First-principles data

| crystal | space group | case | theory | remark | result |
|---|---|---|---|---|---|
| cleavage of adsorbed RuO4 to adsorbed RuO3 plus adsorbed O on Ru/Si-terminated CsCl-type RuSi(110) precovered to 16.5 Ru per nm² | - | 0.97 nm² cell | rev-vdW-DF2 | the surface itself rearranges; the program warned about an electronic state | Ru-O distance in the transition state (breaking bond) 3.16 Å; magnitude of the transition state's imaginary frequency (rigid slab) 45 cm-1; net Bader charge on the adsorbate in the transition state -1.91 e; zero-point correction to the forward barrier -0.01 eV |
| reaction Ir(cod)(Cp)* → Ir(cyclo[CCH2CH2CHCHCH2CH2CH])(Cp)* + H* on Ir(211) precovered with 5.5 H per nm² | - | 1.82 nm² cell, cod: 1,5-cyclooctadiene | harmonic transition-state theory on optB88-vdW//rev-vdW-DF2 | the same calculation in rev-vdW-DF2 missed its lab check on clean surfaces' barriers; an adsorbate's ring lies on the surface, and has nearly left its metal; the barrier may be far too high, as the path may not begin at the reactant's lowest pose; may be too fast, as any rise to the separated fragments isn't counted | log10 of the forward rate constant in s⁻¹ (200 °C) 7.6; log10 of the forward rate constant in s⁻¹ (300 °C) 8.5; log10 of the forward rate constant in s⁻¹ (400 °C) 9.1 |
| bare Co(0001) surface | - | O atom (bonded to H and C, and to Co of the surface) of intact adsorbed BuOH, coverage 1.19 per nm² | r2SCAN on r2SCAN+rVV10 geometries | - | Bader charge of O (ground state) -1.20 e; Bader charge of O (with the core hole, counting its charge) -0.94 e; adsorbate's gain of Bader electrons with the core hole (which overstates the charge transfer) 0.41 |
| polar orthorhombic (Pca21) HfO2 with Gd on 12.5% of the cation sites and compensating vacancies on 3.12% of the O sites | - | clamped to the polar phase's (001) plane at 0% biaxial strain, in its own lowest orientation, one quasi-random Hf28Gd4O62 cell | r2SCAN+rVV10 | not checked against measurements | energy relative to the polar Pca21 film 0.0 meV per formula unit |
| O-site N near the a-SiO2/a-InGaZnO4 interface | - | 0.3 Å into the amorphous SiO2 from interface 1, at a site bonded to 1 In + 1 Si + 1 Zn, Fermi level at the VBM of amorphous InGaZnO4, against N2 molecules and O2 molecules | HISS | one site in one model; a nearby site is lower; a lower state of another sort isn't counted; includes a wider rearrangement of the stack; not converged with the cell's size; an unsure charge correction; its depth differs with its charge; not checked against measurements | formation energy (charge +4) -3.68 eV |
| the gas-phase protolysis HfI4 + CH3SH → Hf(CH3S)I3 + HI | - | - | PBE0-D3(BJ)//ωB97X-D3(BJ) | the same calculation in ωB97M-V missed its lab check on transition metals' reaction enthalpies | reaction enthalpy at 298 K 46.1 kJ/mol |
| cubic molybdenum | Im-3m, cubic | (100) cleavage through a layer of substitutional Ga on Mo sites, 2.52 Ga per nm² or 1 per 4 primitive cells of the plane, neutral cell, cut between atomic planes 1.58 Å apart | r2SCAN+rVV10 on r2SCAN geometries | not checked against measurements; r2SCAN probably overstates the clean faces' magnetism | change in the rigid work of separation per Ga atom (from the pure crystal's) -2.11 eV; peak traction (in rigid separation, estimated at r2SCAN's peak opening) 41.1 GPa; relative change in the peak traction (from the pure crystal's, estimated at r2SCAN's peak opening) -7.7 % |
| tetragonal (P42/nmc) ZrO2 with Sr on 6.25% of the cation sites and W on 6.25% of the cation sites | - | stress-free, one quasi-random Zr28Sr2W2O64 cell | DFT-r2SCAN | not checked against measurements; the tetragonal cell is distorted, and is tetragonal only on average | mean optical permittivity 5.01 |
| polar Pca2₁ phase of HfO2 with 6.25 cat.% Ho and compensating vacancies on 1.56% of O sites | - | stress-free, one quasi-random Hf30Ho2O63 cell, uniform polarization reversal through the tetragonal structure | DFT (LDA) | not checked against measurements; the tetragonal structure is distorted | switching barrier 60.6 meV per formula unit; energy of the reversed state relative to the start, with the dopants left in place 15.7 meV per formula unit; spontaneous polarization (half the charge switched along c) 51.9 μC/cm² |
| fcc Cu Σ11 (332)[1-10] symmetric tilt grain boundary containing W solute | - | one solute atom per 1.20 nm² | DFT-r2SCAN | only its sign was checked against measurements | Rice-Wang change in the work of separation per solute atom (negative if embrittling) (solute left where the cleavage finds it) 0.76 eV; change in the work of separation per area (solute left where the cleavage finds it) 0.10 J/m² |
| reaction Al(N(CH3)2)3* → Al(N(CH3)2)2* + N(CH3)2* on Al-terminated RuAl(100) precovered with 11.2 F per nm² | - | 1.61 nm² cell | rev-vdW-DF2 | this method missed its lab check on clean surfaces' barriers; the barrier may be too high, as the path starts above the reactants' lowest state; the layer rearranges into a higher form than its reference, and a lower one may exist; the search may have missed a lower arrangement of the layer; it binds differently on the clean surface | energy of the transition state less that on the clean surface, both relative to the gas 0.10 eV |
| CH2NH2 adsorbed on Si-terminated Mo5Si3(110) | - | - | rev-vdW-DF2 | - | net Bader charge on the adsorbate -0.27 e; work function change on adsorption (one adsorbate per 1.01 nm²) -0.62 eV; highest harmonic wavenumber of the adsorbate 3407 cm-1 |
| initially adsorbate-free monoclinic ZrO2(001) (restructured, HCl uptake of 8.4 molecules nm⁻²) | - | reaction HCl(g) → HCl(surface, split or whole), 1.07 nm² cell | RPBE//r2SCAN+rVV10 | not checked against measurements; a rebuilt layer, which a real surface needn't reach | mean reaction energy (from zero up to this coverage) -0.65 eV; mean reaction energy (from 5.6 per nm² up to this coverage) -0.45 eV |
| adsorbed F2 on Si(111):CH3 with every surface Si site bearing one CH3 | - | coverage 0.87 per nm², reacted: split into CH3F (with CH3 from the surface, unbound) and F (on Si), 1 F-F bond opened | HSE06-D3//r2SCAN+rVV10 | not checked against measurements | reactive adsorption energy from the gas (negative if exothermic) -5.97 eV |
| splitting of the Ti–N bond of TiF3-NH2 (a molecular model of the oxidised surface of titanium nitride) on reaction with HF in water | - | 3 further explicit waters, etchant at 1 mol/L, a path on which the metal first binds the new group | PBE0-D3(BJ)/SMD//B3LYP-D4 | this method missed its lab check; includes the metal's uptake of water; the metal may hold too few waters | Gibbs energy of the reactant complex relative to the separated reactants (25 °C) -86.0 kJ/mol; Gibbs energy of the first transition state relative to the separated reactants (Ti-F forms and H transfer, 25 °C) -61.1 kJ/mol; Gibbs energy of the intermediate relative to the separated reactants (with the bond whole and a new group other than water on the metal, 25 °C) -121.4 kJ/mol; Gibbs energy of the second transition state relative to the separated reactants (Ti-N breaks, 25 °C) -60.3 kJ/mol; Gibbs energy of the product complex relative to the separated reactants (25 °C) -125.9 kJ/mol |
| gas-phase ligand exchange ScCp2Cl + Al(CH3)3 → Sc(CH3)Cp2 + Al(CH3)2Cl | - | - | PBE0-D3(BJ)//ωB97X-D3(BJ) | not checked against measurements | reaction enthalpy at 298 K 64.4 kJ/mol |
| intermediate of the gas-phase oxidative addition MoHCp(CO)2 + H2 → MoH3Cp(CO)2 | - | singlet, with both the old and the new bonds | PW6B95-D3(BJ)//ωB97X-D3(BJ) | not checked against measurements | enthalpy at 298 K relative to the separated reactants -94.8 kJ/mol |
| wurtzite GaN | P63mc | Ge on Ga's site next to Li on Ga's site, net spin 1 μB at charge 0 and 0 μB at charge -1 | DFT-HSE06 | - | transition level above valence band (0/-1) 0.80 eV; transition level below conduction band (0/-1) 2.41 eV |
| monoclinic IGZO | P2/m, monoclinic | complex of antisite Ga on the Zn sublattice and a Zn vacancy defect, with its cations ordered, net spin 1 μB at charge 0 and 0 μB at charge -1 | DFT-r2SCAN | one charge is never the lowest (negative U); such barriers missed their lab check, and real ones can be far lower | classical capture barrier from the configuration-coordinate curves (electron capture at charge 0) 0.55 eV |
| aluminum nitride | - | complex of a Hf substitutional on Al and a Mg substitutional on Al, charge -1, spin 1/2, about Cs symmetry, nucleus: N with 3 Al at 1.87 to 1.89 Å and 1 Hf at 2.12 Å, 2.12 Å from the atom with the most spin | PBEsol on HSE06 geometries | rough, as it's sensitive to the k-mesh | isotropic ¹⁴N hyperfine coupling a 8.84 MHz; axial ¹⁴N hyperfine coupling b (A∥ = a + 2b) 1.05 MHz |
| one palladium atom incorporated on the silicon sublattice of CoSi at 4.4 Å below the Co/Si-terminated (100) face | - | - | BEEF-vdW on rescaled rev-vdW-DF2 geometries | the same calculation in rev-vdW-DF2 missed its lab check on pure metals; the clean slab may be magnetic | substitution energy (Pd taken from solid Pd, Si returned to solid Si) 2.25 eV |
| single oxygen vacancy near the interface between (100)-oriented orthorhombic HfO2 and the amorphous SiO2 beneath it | - | 2.1 Å into the amorphous SiO2 from interface 2, at a site bonded to 2 Si, Fermi level at the VBM of orthorhombic HfO2, against O2 molecules | DFT-r2SCAN | one site in one model; not checked against measurements | formation energy (charge +1) 5.37 eV; formation energy (charge 0) 5.27 eV |
| the reaction Ru(C6H6)(chd)(g) + 3/2 HCHO(g) → Ru(s) + C6H6(g) + 3 C2H2(g) + 3/2 CO(g) + 5/2 H2(g) | - | chd: 1,3-cyclohexadiene | ωB97M(2) with measured sublimation enthalpies | the same calculation in ωB97M-V missed its lab check | reaction enthalpy at 298 K 5.95 eV |
| the first transition state in the aqueous cleavage of the Si-N bond of Si(OH)3-NHSiH3 (a cluster model of silicon nitride) by H3PO4 | - | 1 further explicit water, etchant at 1 mol/L, associative path; at this point: Si-O forms | B3LYP-D4/C-PCM | - | Si-N distance (bond to the leaving group) 1.848 Å; magnitude of the imaginary frequency 53 cm-1; Si-O distance (forming bond) 2.716 Å; angle between the forming bond and the bond to the leaving group 170 degrees |